Relaxed structures from a DFT study of Ni on Pt's site at the 1/2⟨110⟩ 60° dislocation in Pt (Fm-3m)

They can include metastable forms and reference structures, such as a clean host or a free molecule. Learned potentials proposed many of the starting structures, and made any amorphous part.

The defect in the dipole's cell (NiPt629), relaxed in PBEsol with the first 423 atoms held:
630
Lattice="42.2779 0 -0.6929 1.1936 27.1104 0.6847 0 0 8.3149" pbc="T T T"
Pt 24.826 0.915 -0.37
Pt 19.886 1.14 -0.294
Pt 26.504 3.087 -0.287
Pt 40.86 10.074 -0.264
Pt 42.398 12.442 -0.335
Pt 14.929 1.365 -0.198
Pt 28.166 5.28 -0.194
Pt 23.306 5.441 -0.23
Pt 25.012 7.633 -0.173
Pt 39.349 7.726 -0.17
Pt 31.406 2.979 -0.138
Pt 41.211 3.319 -0.053
Pt 33.006 5.25 -0.098
Pt 37.839 5.403 -0.083
Pt 29.799 7.508 -0.136
Pt 34.577 7.553 -0.115
Pt 39.685 1.034 0.012
Pt 36.293 3.096 -0.031
Pt 23.578 12.271 -0.046
Pt 20.491 14.74 0.061
Pt 6.497 8.136 0.16
Pt 19.104 19.406 0.208
Pt 20.867 21.591 0.25
Pt 3.283 10.302 0.276
Pt 22.611 23.738 0.27
Pt 1.832 7.935 0.397
Pt 19.376 26.111 0.375
Pt 3.902 3.552 0.641
Pt 0.425 5.613 0.55
Pt 2.385 1.282 0.67
Pt 5.384 5.79 0.67
Pt 7.409 1.505 0.841
Pt 22.359 1.022 1.047
Pt 17.409 1.259 1.143
Pt 24.053 3.176 1.091
Pt 12.444 1.446 1.191
Pt 28.954 3.017 1.151
Pt 19.124 3.394 1.151
Pt 9.064 3.68 1.159
Pt 30.59 5.237 1.244
Pt 25.738 5.352 1.16
Pt 20.866 5.542 1.173
Pt 15.929 5.752 1.247
Pt 27.405 7.556 1.227
Pt 22.625 7.728 1.214
Pt 41.734 7.829 1.162
Pt 33.849 3.011 1.324
Pt 14.135 3.605 1.255
Pt 35.419 5.313 1.308
Pt 40.266 5.507 1.277
Pt 10.762 5.854 1.346
Pt 32.19 7.507 1.269
Pt 36.963 7.631 1.253
Pt 17.899 7.949 1.26
Pt 13.284 8.148 1.343
Pt 24.306 9.941 1.27
Pt 19.616 10.17 1.302
Pt 42.171 1.156 1.377
Pt 38.747 3.204 1.353
Pt 8.763 8.133 1.436
Pt 14.958 10.408 1.369
Pt 21.236 12.392 1.36
Pt 16.558 12.638 1.411
Pt 2.049 26.11 1.411
Pt 7.009 26.345 1.436
Pt 10.299 10.499 1.458
Pt 11.866 12.784 1.473
Pt 18.149 14.861 1.467
Pt 13.451 15.044 1.499
Pt 8.742 15.061 1.545
Pt 19.773 17.083 1.526
Pt 15.062 17.283 1.539
Pt 10.327 17.362 1.539
Pt 7.154 19.589 1.536
Pt 3.893 21.74 1.505
Pt 8.726 21.892 1.52
Pt 5.439 24.047 1.453
Pt 5.625 10.413 1.583
Pt 7.17 12.741 1.56
Pt 4.032 14.919 1.631
Pt 5.595 17.263 1.58
Pt 21.477 19.298 1.577
Pt 2.381 19.417 1.591
Pt 16.719 19.502 1.596
Pt 11.931 19.631 1.558
Pt 13.566 21.857 1.617
Pt 10.327 24.161 1.561
Pt 4.186 8.041 1.68
Pt 0.937 10.184 1.742
Pt 2.468 12.557 1.679
Pt 18.426 21.693 1.653
Pt 20.14 23.853 1.695
Pt 15.229 24.049 1.711
Pt 21.849 25.993 1.715
Pt 11.971 26.372 1.709
Pt 16.908 26.219 1.792
Pt 2.878 5.714 1.933
Pt 1.406 3.435 2.005
Pt 4.893 1.414 2.082
Pt 41.839 25.987 2.124
Pt 6.46 3.672 2.175
Pt 24.826 0.915 2.402
Pt 42.398 12.442 2.437
Pt 19.886 1.14 2.478
Pt 9.943 1.492 2.474
Pt 26.504 3.087 2.484
Pt 21.594 3.28 2.498
Pt 23.306 5.441 2.541
Pt 40.859 10.074 2.507
Pt 14.929 1.365 2.573
Pt 31.406 2.979 2.634
Pt 16.637 3.508 2.587
Pt 28.166 5.28 2.577
Pt 18.411 5.65 2.59
Pt 8.079 5.824 2.644
Pt 29.799 7.508 2.636
Pt 25.012 7.633 2.599
Pt 39.349 7.726 2.602
Pt 20.252 7.835 2.617
Pt 36.293 3.096 2.741
Pt 41.211 3.319 2.719
Pt 11.615 3.668 2.662
Pt 33.006 5.25 2.674
Pt 37.839 5.403 2.688
Pt 13.394 5.828 2.683
Pt 34.577 7.553 2.657
Pt 15.576 8.061 2.684
Pt 21.955 10.049 2.667
Pt 17.285 10.295 2.717
Pt 23.578 12.271 2.726
Pt 39.685 1.034 2.783
Pt 11.017 8.177 2.773
Pt 12.629 10.482 2.798
Pt 18.898 12.518 2.77
Pt 14.214 12.732 2.826
Pt 20.491 14.74 2.833
Pt 2.986 23.939 2.84
Pt 4.534 26.236 2.789
Pt 6.497 8.136 2.932
Pt 7.97 10.47 2.898
Pt 9.519 12.784 2.899
Pt 15.803 14.967 2.87
Pt 11.096 15.078 2.904
Pt 17.423 17.193 2.923
Pt 7.96 17.331 2.938
Pt 12.695 17.344 2.923
Pt 4.767 19.512 2.939
Pt 9.541 19.634 2.925
Pt 1.466 21.637 2.916
Pt 6.312 21.83 2.886
Pt 11.142 21.902 2.95
Pt 7.883 24.131 2.87
Pt 9.486 26.403 2.935
Pt 3.283 10.302 3.048
Pt 4.817 12.664 3.001
Pt 6.387 15.004 2.968
Pt 3.231 17.173 3.01
Pt 19.104 19.406 2.98
Pt 14.325 19.58 2.967
Pt 20.867 21.591 3.021
Pt 15.994 21.783 3.035
Pt 22.611 23.738 3.042
Pt 12.779 24.121 3.044
Pt 1.679 14.814 3.077
Pt 17.681 23.958 3.103
Pt 19.376 26.111 3.147
Pt 1.832 7.935 3.169
Pt 14.443 26.308 3.173
Pt 0.425 5.613 3.322
Pt 2.385 1.282 3.441
Pt 3.902 3.552 3.412
Pt 5.385 5.79 3.442
Pt 7.409 1.505 3.613
Pt 22.359 1.022 3.818
Pt 17.409 1.259 3.915
Pt 28.954 3.017 3.923
Pt 24.053 3.176 3.863
Pt 19.124 3.394 3.923
Pt 9.064 3.68 3.931
Pt 25.738 5.352 3.931
Pt 20.866 5.543 3.944
Pt 41.734 7.829 3.933
Pt 12.444 1.446 3.963
Pt 14.135 3.605 4.027
Pt 30.59 5.237 4.016
Pt 40.266 5.507 4.048
Pt 15.929 5.752 4.018
Pt 32.19 7.507 4.04
Pt 27.405 7.556 3.998
Pt 36.963 7.631 4.025
Pt 22.625 7.728 3.986
Pt 17.9 7.949 4.032
Pt 24.306 9.941 4.042
Pt 42.171 1.156 4.149
Pt 33.849 3.011 4.096
Pt 38.747 3.204 4.125
Pt 35.419 5.313 4.079
Pt 10.763 5.854 4.118
Pt 13.284 8.148 4.114
Pt 19.616 10.17 4.074
Pt 14.958 10.408 4.14
Pt 21.236 12.392 4.132
Pt 8.763 8.133 4.208
Pt 10.299 10.499 4.23
Pt 16.558 12.638 4.183
Pt 11.866 12.784 4.245
Pt 18.149 14.861 4.239
Pt 5.439 24.047 4.225
Pt 2.049 26.11 4.182
Pt 7.009 26.345 4.208
Pt 7.17 12.741 4.331
Pt 13.451 15.044 4.271
Pt 8.742 15.061 4.316
Pt 19.773 17.083 4.298
Pt 15.062 17.283 4.311
Pt 10.327 17.362 4.311
Pt 21.477 19.298 4.349
Pt 7.153 19.589 4.308
Pt 11.931 19.631 4.33
Pt 3.893 21.74 4.277
Pt 8.726 21.892 4.292
Pt 10.327 24.161 4.332
Pt 5.625 10.413 4.355
Pt 2.468 12.557 4.45
Pt 4.032 14.919 4.403
Pt 5.595 17.263 4.352
Pt 2.381 19.417 4.362
Pt 16.719 19.502 4.367
Pt 18.426 21.693 4.425
Pt 13.566 21.857 4.389
Pt 4.186 8.041 4.452
Pt 0.937 10.184 4.514
Pt 20.14 23.853 4.467
Pt 15.229 24.049 4.482
Pt 21.849 25.992 4.487
Pt 11.971 26.372 4.48
Pt 16.908 26.219 4.564
Pt 2.878 5.714 4.705
Pt 1.406 3.435 4.777
Pt 4.894 1.414 4.854
Pt 6.46 3.672 4.947
Pt 41.839 25.987 4.895
Pt 24.826 0.915 5.174
Pt 19.886 1.14 5.25
Pt 9.943 1.492 5.246
Pt 42.398 12.442 5.208
Pt 14.929 1.365 5.345
Pt 26.504 3.087 5.256
Pt 21.594 3.28 5.27
Pt 28.166 5.28 5.349
Pt 23.306 5.441 5.313
Pt 40.859 10.074 5.279
Pt 31.406 2.979 5.406
Pt 16.638 3.508 5.359
Pt 11.615 3.668 5.433
Pt 33.006 5.25 5.445
Pt 18.412 5.65 5.362
Pt 8.079 5.824 5.416
Pt 29.799 7.508 5.408
Pt 25.012 7.633 5.37
Pt 34.577 7.553 5.428
Pt 39.349 7.726 5.373
Pt 20.252 7.835 5.389
Pt 21.955 10.049 5.439
Pt 36.293 3.096 5.513
Pt 41.211 3.319 5.491
Pt 37.839 5.403 5.46
Pt 13.394 5.828 5.455
Pt 15.576 8.061 5.456
Pt 11.017 8.177 5.545
Pt 17.285 10.295 5.489
Pt 23.578 12.271 5.498
Pt 18.898 12.518 5.542
Pt 39.685 1.034 5.555
Pt 12.629 10.482 5.569
Pt 14.214 12.732 5.597
Pt 20.491 14.74 5.604
Pt 15.803 14.967 5.641
Pt 2.986 23.939 5.612
Pt 7.883 24.131 5.642
Pt 4.534 26.236 5.56
Pt 6.497 8.136 5.703
Pt 7.97 10.47 5.67
Pt 9.519 12.784 5.67
Pt 6.387 15.004 5.739
Pt 11.096 15.078 5.675
Pt 17.423 17.193 5.695
Pt 7.96 17.331 5.71
Pt 12.695 17.344 5.695
Pt 4.767 19.512 5.711
Pt 9.541 19.634 5.697
Pt 14.325 19.58 5.739
Pt 1.465 21.637 5.688
Pt 6.312 21.83 5.658
Pt 11.142 21.902 5.722
Pt 9.486 26.403 5.706
Pt 3.283 10.302 5.819
Pt 4.817 12.664 5.772
Pt 1.679 14.814 5.848
Pt 3.231 17.173 5.782
Pt 19.104 19.406 5.751
Pt 20.867 21.591 5.793
Pt 15.994 21.783 5.807
Pt 22.61 23.738 5.813
Pt 12.779 24.121 5.815
Pt 1.832 7.935 5.94
Pt 17.68 23.958 5.875
Pt 19.376 26.111 5.919
Pt 14.443 26.308 5.944
Pt 0.425 5.613 6.093
Pt 2.385 1.282 6.213
Pt 3.902 3.552 6.184
Pt 5.385 5.79 6.213
Pt 7.409 1.505 6.384
Pt 22.359 1.022 6.59
Pt 24.053 3.176 6.634
Pt 17.409 1.259 6.687
Pt 12.444 1.446 6.735
Pt 28.954 3.017 6.695
Pt 19.124 3.394 6.695
Pt 9.064 3.68 6.702
Pt 25.738 5.352 6.703
Pt 20.866 5.543 6.716
Pt 41.734 7.829 6.705
Pt 14.135 3.605 6.798
Pt 30.59 5.237 6.788
Pt 40.266 5.507 6.82
Pt 15.929 5.752 6.79
Pt 32.19 7.507 6.812
Pt 27.405 7.556 6.77
Pt 36.963 7.631 6.797
Pt 22.625 7.728 6.758
Pt 17.9 7.949 6.803
Pt 24.306 9.941 6.814
Pt 19.616 10.17 6.846
Pt 42.171 1.156 6.921
Pt 33.849 3.011 6.867
Pt 38.747 3.204 6.897
Pt 35.419 5.313 6.851
Pt 10.762 5.854 6.889
Pt 13.284 8.148 6.886
Pt 14.958 10.408 6.912
Pt 21.236 12.392 6.904
Pt 8.763 8.133 6.98
Pt 10.299 10.499 7.002
Pt 16.558 12.638 6.954
Pt 11.866 12.784 7.017
Pt 18.149 14.861 7.011
Pt 13.451 15.044 7.042
Pt 3.893 21.74 7.048
Pt 5.439 24.047 6.996
Pt 2.049 26.11 6.954
Pt 7.009 26.345 6.979
Pt 5.625 10.413 7.126
Pt 7.17 12.741 7.103
Pt 8.742 15.061 7.088
Pt 19.773 17.083 7.07
Pt 5.595 17.263 7.123
Pt 15.062 17.283 7.083
Pt 10.327 17.362 7.083
Pt 21.477 19.298 7.12
Pt 2.381 19.417 7.134
Pt 16.719 19.502 7.139
Pt 7.153 19.589 7.08
Pt 11.931 19.631 7.101
Pt 8.726 21.892 7.063
Pt 10.327 24.161 7.104
Pt 4.186 8.041 7.224
Pt 2.468 12.557 7.222
Pt 4.032 14.919 7.174
Pt 18.426 21.693 7.196
Pt 13.566 21.857 7.16
Pt 20.14 23.853 7.239
Pt 0.937 10.184 7.286
Pt 15.229 24.049 7.254
Pt 21.849 25.992 7.259
Pt 16.908 26.219 7.336
Pt 11.971 26.372 7.252
Pt 1.406 3.435 7.549
Pt 2.878 5.714 7.477
Pt 4.893 1.414 7.625
Pt 6.46 3.672 7.718
Pt 41.839 25.987 7.667
Pt 9.943 1.492 8.018
Pt 21.594 3.28 8.042
Pt 16.637 3.508 8.131
Pt 18.411 5.65 8.134
Pt 11.615 3.668 8.205
Pt 8.079 5.824 8.187
Pt 13.393 5.828 8.227
Pt 20.252 7.835 8.16
Pt 15.576 8.061 8.227
Pt 21.955 10.049 8.211
Pt 11.017 8.177 8.317
Pt 17.285 10.295 8.261
Pt 12.629 10.482 8.341
Pt 18.898 12.518 8.314
Pt 4.533 26.236 8.332
Pt 7.97 10.47 8.442
Pt 14.214 12.732 8.369
Pt 9.519 12.784 8.442
Pt 15.803 14.967 8.413
Pt 11.096 15.078 8.447
Pt 6.312 21.83 8.429
Pt 2.986 23.939 8.384
Pt 7.883 24.131 8.414
Pt 4.817 12.664 8.544
Pt 6.387 15.004 8.511
Pt 17.423 17.193 8.467
Pt 7.96 17.331 8.482
Pt 12.695 17.344 8.467
Pt 4.767 19.512 8.483
Pt 9.541 19.634 8.468
Pt 14.325 19.58 8.511
Pt 1.465 21.637 8.46
Pt 11.142 21.902 8.493
Pt 9.485 26.403 8.478
Pt 1.679 14.814 8.62
Pt 3.231 17.173 8.554
Pt 15.994 21.783 8.578
Pt 17.68 23.958 8.647
Pt 12.779 24.121 8.587
Pt 14.443 26.308 8.716
Pt 29.764 0.763 -0.276
Pt 39.258 14.593 -0.261
Pt 36.134 9.883 -0.159
Pt 37.696 12.23 -0.211
Pt 31.404 9.78 -0.117
Pt 26.668 9.854 -0.117
Pt 28.278 12.093 -0.076
Pt 32.987 12.089 -0.122
Pt 34.554 14.419 -0.137
Pt 34.723 0.796 -0.014
Pt 29.861 14.354 -0.05
Pt 25.17 14.5 0.012
Pt 31.442 16.662 -0.034
Ni 32.967 18.965 -0.026
Pt 26.776 16.732 0.054
Pt 22.114 16.964 0.12
Pt 28.474 18.989 0.074
Pt 31.005 21.274 0.078
Pt 23.838 19.185 0.161
Pt 25.814 21.383 0.172
Pt 27.606 23.53 0.165
Pt 29.294 25.689 0.24
Pt 32.677 23.449 0.291
Pt 24.326 25.874 0.277
Pt 34.323 25.632 0.59
Pt 36.341 21.344 0.762
Pt 37.823 23.587 0.782
Pt 42.798 23.824 0.781
Pt 39.345 25.861 0.751
Pt 41.303 21.532 0.868
Pt 27.292 0.827 1.027
Pt 39.888 19.213 1.01
Pt 40.049 12.333 1.114
Pt 41.606 14.705 1.06
Pt 38.439 16.851 1.138
Pt 38.498 9.973 1.181
Pt 35.341 12.146 1.224
Pt 36.908 14.488 1.191
Pt 35.164 19.019 1.201
Pt 32.248 0.737 1.265
Pt 29.035 9.793 1.271
Pt 33.77 9.814 1.255
Pt 30.634 12.064 1.291
Pt 25.925 12.17 1.325
Pt 32.209 14.37 1.295
Pt 33.748 16.703 1.281
Pt 37.199 0.907 1.405
Pt 27.514 14.406 1.37
Pt 22.83 14.616 1.424
Pt 29.106 16.658 1.395
Pt 30.761 18.956 1.388
Pt 24.446 16.842 1.477
Pt 26.169 19.075 1.506
Pt 28.359 21.307 1.503
Pt 30.129 23.466 1.539
Pt 33.648 21.297 1.579
Pt 23.325 21.482 1.602
Pt 25.1 23.625 1.603
Pt 26.808 25.77 1.62
Pt 0.867 17.071 1.681
Pt 31.796 25.642 1.741
Pt 35.272 23.466 2.027
Pt 36.838 25.728 2.112
Pt 40.323 23.709 2.187
Pt 42.268 19.317 2.332
Pt 38.847 21.43 2.258
Pt 40.787 16.965 2.442
Pt 29.765 0.762 2.497
Pt 39.258 14.593 2.511
Pt 37.512 19.111 2.483
Pt 36.134 9.881 2.612
Pt 32.987 12.084 2.648
Pt 37.696 12.23 2.56
Pt 34.556 14.407 2.634
Pt 36.089 16.744 2.599
Pt 31.404 9.78 2.654
Pt 26.667 9.853 2.655
Pt 28.278 12.094 2.696
Pt 29.862 14.355 2.722
Pt 31.429 16.642 2.734
Pt 32.971 18.991 2.719
Pt 34.723 0.797 2.759
Pt 25.17 14.5 2.784
Pt 26.775 16.732 2.826
Pt 28.469 18.989 2.843
Pt 30.975 21.27 2.847
Pt 22.114 16.965 2.892
Pt 23.84 19.185 2.934
Pt 25.809 21.382 2.942
Pt 27.604 23.529 2.935
Pt 29.294 25.689 3.012
Pt 24.326 25.874 3.049
Pt 32.674 23.448 3.063
Pt 34.324 25.634 3.362
Pt 36.335 21.347 3.534
Pt 39.345 25.861 3.524
Pt 41.302 21.532 3.64
Pt 37.823 23.588 3.555
Pt 42.798 23.824 3.553
Pt 27.292 0.827 3.799
Pt 41.606 14.705 3.831
Pt 39.88 19.214 3.779
Pt 40.048 12.333 3.886
Pt 38.434 16.851 3.906
Pt 32.247 0.735 4.037
Pt 29.035 9.794 4.043
Pt 33.769 9.811 4.027
Pt 38.498 9.972 3.953
Pt 35.342 12.139 3.997
Pt 36.907 14.488 3.961
Pt 35.215 19.004 4.02
Pt 30.633 12.062 4.063
Pt 25.925 12.17 4.097
Pt 27.514 14.406 4.142
Pt 32.209 14.357 4.068
Pt 33.753 16.673 4.067
Pt 37.198 0.906 4.177
Pt 22.83 14.616 4.195
Pt 29.101 16.658 4.17
Pt 24.448 16.843 4.249
Pt 30.739 18.95 4.183
Pt 26.178 19.076 4.281
Pt 28.338 21.304 4.276
Pt 30.121 23.463 4.31
Pt 33.639 21.296 4.357
Pt 23.321 21.482 4.373
Pt 25.098 23.625 4.375
Pt 26.806 25.769 4.392
Pt 0.867 17.072 4.452
Pt 31.796 25.636 4.514
Pt 35.261 23.461 4.8
Pt 36.833 25.725 4.884
Pt 38.842 21.43 5.032
Pt 40.319 23.708 4.959
Pt 42.267 19.317 5.101
Pt 40.786 16.964 5.212
Pt 29.763 0.762 5.267
Pt 37.696 12.23 5.332
Pt 39.257 14.593 5.281
Pt 37.53 19.106 5.265
Pt 31.404 9.779 5.427
Pt 26.667 9.853 5.426
Pt 36.134 9.881 5.384
Pt 32.987 12.083 5.422
Pt 34.556 14.404 5.406
Pt 36.093 16.738 5.379
Pt 34.72 0.795 5.53
Pt 28.278 12.095 5.468
Pt 29.862 14.356 5.495
Pt 31.429 16.644 5.51
Pt 32.97 18.996 5.55
Pt 25.17 14.5 5.555
Pt 26.777 16.733 5.599
Pt 28.481 18.991 5.628
Pt 30.95 21.266 5.62
Pt 22.115 16.965 5.664
Pt 23.84 19.185 5.703
Pt 25.804 21.382 5.716
Pt 27.601 23.528 5.708
Pt 32.67 23.432 5.842
Pt 29.292 25.687 5.783
Pt 24.326 25.874 5.82
Pt 34.318 25.629 6.134
Pt 36.319 21.338 6.305
Pt 37.813 23.583 6.327
Pt 42.797 23.824 6.324
Pt 39.341 25.859 6.295
Pt 41.302 21.532 6.411
Pt 27.292 0.827 6.57
Pt 41.606 14.705 6.603
Pt 39.89 19.212 6.554
Pt 38.498 9.973 6.725
Pt 40.048 12.333 6.658
Pt 36.908 14.487 6.733
Pt 38.439 16.849 6.679
Pt 32.247 0.735 6.808
Pt 29.035 9.794 6.814
Pt 33.77 9.814 6.799
Pt 30.634 12.064 6.834
Pt 35.341 12.145 6.77
Pt 32.209 14.368 6.841
Pt 35.2 19.001 6.819
Pt 37.197 0.905 6.948
Pt 25.925 12.17 6.868
Pt 27.514 14.407 6.913
Pt 29.109 16.66 6.944
Pt 33.748 16.698 6.851
Pt 22.83 14.616 6.967
Pt 24.448 16.843 7.02
Pt 30.781 18.963 6.995
Pt 26.171 19.076 7.052
Pt 28.346 21.308 7.051
Pt 23.323 21.482 7.146
Pt 30.124 23.463 7.084
Pt 25.098 23.625 7.147
Pt 0.867 17.072 7.223
Pt 33.618 21.24 7.154
Pt 26.807 25.769 7.164
Pt 31.793 25.639 7.283
Pt 35.25 23.449 7.571
Pt 40.319 23.708 7.729
Pt 36.83 25.721 7.655
Pt 38.846 21.429 7.8
Pt 42.27 19.317 7.874
Pt 40.788 16.964 7.985
Pt 37.527 19.106 8.037
Pt 36.099 16.74 8.15
